Calculated properties

Within rVV10, Fe substituting for Zr in ZrSe3 (P21/m) (1 in 8) is found to have a near-Fermi-level density of states (DOS, window half-width ≈ 0.4 eV) of 0.226 states/eV per atom, a spin polarization near the Fermi level of -12.41 %, a total spin magnetic moment of the cell of 3.964 Bohr magnetons and a maximum atom-resolved spin moment of 3.027 Bohr magnetons.
Within DFT (LDA), Br substituting for Te in CdZn2S2Te (Imm2) (1 in 5) (remark: doubtful: it includes the strain energy of another functional's geometry) is found to have a ΔE_sub of -0.4 eV.
Cd2Zn3S2Se3 (Imm2, No. 44) was studied in Stillinger-Weber (force field), where its atomic volume equals 23 A^3/atom.
Within DFT-HSE06, SrCa5Ir2O12 (P1, No. 1) is found to have a net magnetic moment μ of 0.3 Bohr magnetons per atom.
Neutral copper in an interstitial position in In3AlP2As2 (C2, No. 5) (32-atom host supercell, chemical potentials taken from the elemental phases) was studied in DFT-HSE06 (remark: doubtful: it includes the strain energy of another functional's geometry), where its formation enthalpy equals 1.8 eV.
Within DFT-HSE06, a (100) slab of CaMg2Zn9 (C2/m, No. 12) (12.7 Å thick layer) is found to have a computed VBM–CBM gap of 0.0 eV.
Molybdenum replacing tungsten in HfWTi2O8 (P-4m2, No. 115) (1 out of 4) was studied in DFT-HSE06 (remark: doubtful), where its ΔE_sub equals -0.8 eV.
Sn substituting for Al in InGaAl2P4 (I-42m) (1 in 16) was studied in r2SCAN+D3(BJ)-ATM (remark: doubtful), where its ΔE_sub equals 2.4 eV.
Within DFT-r2SCAN, the (001) surface of YRu4Sn6 (I-42m) (4.9 Å film) is found to have an avg. NN distance r_NN of 2.775 Å, a slab thickness between the outermost nuclei of 3.783 Å and a smallest interatomic separation of 2.703 Å.
Within DFT-PBEsol, a film with its surfaces parallel to the (010) planes of BaSr2Ga2Si2 (film thickness ~12 Å, plane indexed on the ordered lattice, La replacing the outermost Ba atoms) is found to have a near-Fermi-level density of states (DOS, window half-width ≈ 0.2 eV) of 0.587 states/eV per atom.
A (110) slab of Bi2SeO6 (Ccce, No. 68) (5.3 Å thick layer) was studied in DFT-r2SCAN, where its ionization potential (IP) equals 6.6 eV.
Within DFT-PBEsol, the (100) surface of Ti2Ag (I4/mmm) (4.4 Å film) is found to have a surface energy γ of 2.0 J m⁻².